{"formula": "VN", "sg": "P-6m2", "case": "dissolved Ti, rich limits set by the pure elements or spontaneous vacancies, ignoring other compounds", "xc": "r²SCAN", "remark": "not checked against measurements; this route is in doubt", "equilibrium Ea for interstitial diffusion from the ground-state site, V-rich [eV]": 10.19, "equilibrium Ea for interstitial diffusion from the ground-state site, N-rich [eV]": 12.90}
{"formula": "molybdenum phosphide MoP", "sg": "P-6m2", "case": "solute Rh atoms, Δμi ≤ 0 and vacancy E_f ≥ 0 as the only bounds on the rich limits, no limits from other compounds", "xc": "optB86b-vdW on r2SCAN geometries", "remark": "not checked against measurements", "equilibrium Ea for interstitial diffusion from the ground-state site, Mo-rich [eV]": 5.19, "equilibrium Ea for interstitial diffusion from the ground-state site, P-rich [eV]": 6.57}
{"formula": "RuSi", "sg": "Pm-3m", "case": "dissolved V, rich limits set by the pure elements or spontaneous vacancies, ignoring other compounds", "xc": "r²SCAN", "remark": "not checked against measurements; the lone guest isn't fully relaxed; this route is in doubt", "equilibrium Ea for interstitial diffusion from the ground-state site, Ru-rich [eV]": 7.25, "equilibrium Ea for interstitial diffusion from the ground-state site, Si-rich [eV]": 7.52}
{"formula": "molybdenum carbide MoC", "sg": "P-6m2", "case": "solute Si atoms, Δμi ≤ 0 and vacancy E_f ≥ 0 as the only bounds on the rich limits, no limits from other compounds", "xc": "optB86b-vdW on r2SCAN geometries", "remark": "not checked against measurements", "equilibrium Ea for interstitial diffusion from the ground-state site, Mo-rich [eV]": 4.09, "equilibrium Ea for interstitial diffusion from the ground-state site, C-rich [eV]": 3.63}
{"formula": "Nb", "sg": "Im-3m", "case": "solute Mn atoms", "xc": "RPBE on r2SCAN geometries", "remark": "the same calculation in r2SCAN missed its lab check; this route is in doubt", "activation energy for interstitial diffusion at equilibrium, referenced to the most stable site [eV]": 2.33}
{"formula": "NbSi2", "sg": "P6222", "case": "dissolved Mo, rich limits set by the pure elements or spontaneous vacancies, ignoring other compounds", "xc": "optB86b-vdW on r2SCAN geometries", "remark": "not checked against measurements", "equilibrium Ea for interstitial diffusion from the ground-state site, Nb-rich [eV]": 4.93, "equilibrium Ea for interstitial diffusion from the ground-state site, Si-rich [eV]": 6.53}
{"formula": "rhodium silicide RhSi", "sg": "Pnma", "case": "solute Mo atoms, Δμi ≤ 0 and vacancy E_f ≥ 0 as the only bounds on the rich limits, no limits from other compounds", "xc": "r²SCAN", "remark": "not checked against measurements", "equilibrium Ea for interstitial diffusion from the ground-state site, Rh-rich [eV]": 3.23, "equilibrium Ea for interstitial diffusion from the ground-state site, Si-rich [eV]": 4.83}
{"formula": "Mo2C", "sg": "Pbcn", "case": "dissolved Pt, rich limits set by the pure elements or spontaneous vacancies, ignoring other compounds", "xc": "optB86b-vdW on r2SCAN geometries", "remark": "not checked against measurements; a lower, disordered structure isn't counted; this route is in doubt", "equilibrium Ea for interstitial diffusion from the ground-state site, Mo-rich [eV]": 4.62, "equilibrium Ea for interstitial diffusion from the ground-state site, C-rich [eV]": 4.90}
{"formula": "titanium silicide TiSi2", "sg": "Cmcm", "case": "solute Al atoms, Δμi ≤ 0 and vacancy E_f ≥ 0 as the only bounds on the rich limits, no limits from other compounds", "xc": "optB86b-vdW on r2SCAN geometries", "remark": "not checked against measurements", "equilibrium Ea for interstitial diffusion from the ground-state site, Ti-rich [eV]": 6.15, "equilibrium Ea for interstitial diffusion from the ground-state site, Si-rich [eV]": 5.30}
{"formula": "tantalum carbide Ta2C", "sg": "P-3m1", "case": "solute Na atoms, Δμi ≤ 0 and vacancy E_f ≥ 0 as the only bounds on the rich limits, no limits from other compounds", "xc": "PBEsol on r2SCAN geometries", "remark": "not checked against measurements", "equilibrium Ea for interstitial diffusion from the ground-state site, Ta-rich [eV]": 5.36, "equilibrium Ea for interstitial diffusion from the ground-state site, C-rich [eV]": 6.36}
{"formula": "WN", "sg": "Pm-3m", "case": "dissolved Pt, rich limits set by the pure elements or spontaneous vacancies, ignoring other compounds", "xc": "optB86b-vdW on r2SCAN geometries", "remark": "not checked against measurements", "equilibrium Ea for interstitial diffusion from the ground-state site, W-rich [eV]": 4.53, "equilibrium Ea for interstitial diffusion from the ground-state site, N-rich [eV]": 5.61}
{"formula": "zirconium silicide ZrSi2", "sg": "Cmcm", "case": "solute Na atoms, Δμi ≤ 0 and vacancy E_f ≥ 0 as the only bounds on the rich limits, no limits from other compounds", "xc": "optB86b-vdW on r2SCAN geometries", "remark": "not checked against measurements", "equilibrium Ea for interstitial diffusion from the ground-state site, Zr-rich [eV]": 4.53, "equilibrium Ea for interstitial diffusion from the ground-state site, Si-rich [eV]": 4.11}